First-principles data

## amorphous Ga-Zn oxide (Ga:Zn = 2:1), O atom (bonded to 3 Ga; 2.46 Å from the defect) at interstitial H (charge -1; as H on metal; nearest metals Ga at 1.5 Å, Ga at 2.6 Å, Ga at 2.8 Å, Ga at 3.1 Å and Zn at 3.1 Å)
DFT-r2SCAN results
remark: not checked against measurements; a learned potential made the glass; usually not the lowest form at this charge; includes a lasting rearrangement of the glass; without the cell's charged background, about 0.2 eV higher per unit of positive charge; with the core hole its sign may differ
O 1s BE shift (initial state only) vs. mean O BE of the defect-free film: -0.16 eV
initial-state O 1s core-level binding energy shift relative to the same atom in the defect-free structure: 0.17 eV

## B at the coincidence-lattice interface between Cu(111) and Si-terminated 3C-SiC(111), areal solute density 1/0.72 nm⁻², commensurate 13:9 surface cells, θ = 13.9°, ε(SiC) = -1.4%, -1.4%
DFT-PBEsol results
remark: the same calculation in r2SCAN missed its lab check; an idealized interface, with no sites tried inside the SiC; the conductor would break within itself first
Δ(2γ_int) per solute atom in the Rice-Wang model, solute on the Cu fracture surface (negative = embrittling): 0.67 eV

## rutile GeO2, N–Ga defect pair (N_O–Ga_Ge), charge +4, C1 symmetry, local vibrational mode: the 2nd highest of 2 found about its light atoms, mainly a stretch of O-N
RPBE at r²SCAN's lattice results
remark: its lab check passed, but had no case like this
harmonic frequency ω: 1130 cm^-1

## gas-phase protolysis Co(tmeda)Cl2 + HN(CH3)2 → Co(N(CH3)2)(tmeda)Cl + HCl, tmeda: tetramethylethylenediamine
ωB97X-D3(BJ) results
new Co–N bond length in the first product: 1.86 Å
Co-N Mayer BO (bond formed, product 1): 0.87
q_Hirshfeld(Co) in product 1: 0.25 e
H-Cl bond length in the second product (bond formed by the reaction): 1.28 Å
H–Cl Mayer bond order in the second product (new bond): 0.99

## a-InGaZnO (In:Ga:Zn = 5:1:6), O atom (neighbours Ga at 1.84 Å (which has 4 O), Zn at 2.01 Å (4 O), In at 2.11 Å (5 O); 3.6 Å from the defect) at an O vacancy holding one H (charge -1; as H on metal; the missing O was bonded to 4 Zn; nearest metals Zn at 1.8 Å, Zn at 1.9 Å, Zn at 2.1 Å, Zn at 2.1 Å and Ga at 3.5 Å)
LAK on r²SCAN geometries results
remark: such values missed their lab check; a learned potential made the glass; it may ionize in a larger cell; metals trap two of the electrons, and in HSE06 such forms are almost never as stable as charge +1
oxygen-17 quadrupolar coupling C_Q: 5.25 MHz
ηQ: 0.39

## the reaction RhCp(CO)2* + H* → Rh(CO)2* + CpH* on Rh(211) precovered with 11.2 H per nm², 1.78 nm² cell
harmonic transition-state theory on rev-vdW-DF2 results
remark: this method missed its lab check on clean surfaces' barriers; an adsorbate's ring lies on the surface, and has nearly left its metal; the barrier may be too low, as DFT didn't follow the whole path; DFT didn't follow the whole path; may be too fast, as any rise to the separated fragments isn't counted
base-10 logarithm of the per-site forward rate constant in s⁻¹ at 200 °C and unit coverages: 4.9
base-10 logarithm of the per-site forward rate constant in s⁻¹ at 300 °C and unit coverages: 6.3
base-10 logarithm of the per-site forward rate constant in s⁻¹ at 400 °C and unit coverages: 7.4

## otherwise H-terminated Si(001)(2×1) capped by a single Ge layer, band of the twist of SiH2 bonded to two Ge (one mode per cell) at the reacting site before the step SiH2* → Si* + H2(g) (bridging the two atoms of one dimer (Ge and Ge)), cell area 2.4 nm²
r²SCAN+rVV10 results
remark: not checked against measurements
IR intensity per cell with the field normal to the surface: 0.0 km/mol

## hydroxylated monoclinic ZrO2(-111), with 2.3 terminal OH, 2.3 bridging OH and 2.3 H2O per nm², reaction O-H* + InMe3 → O-InMe2* + CH4 (first ligand exchange), 1.33 nm² cell
transition-state theory on r²SCAN+rVV10 results
remark: this method missed its lab check on barriers; other bonds change too
log10 k (s⁻¹) for barrier crossing from the adsorbed state, 100 °C: 6.1
log10 k (s⁻¹) for barrier crossing from the adsorbed state, 200 °C: 7.6
log10 k (s⁻¹) for barrier crossing from the adsorbed state, 300 °C: 8.6
log10 k (s⁻¹) for barrier crossing from the adsorbed state, 400 °C: 9.3